Calculated properties

HSE06+D3(BJ) run on H interstitial near the amorphous HfO2/monolayer WS2 interface, host a-HfO2, depth from interface 2: 5.6 Å, bonded neighbors: 1 O at q = +1, 3 Hf at q = -1 (remark: one site in one model; a metastable level; the H stays a proton, with its electrons on the stack's own atoms; this method missed its lab check; includes rebonding) finished: mass-weighted displacement ΔQ between the charge states (0/-1) = 5.4 amu^½ Å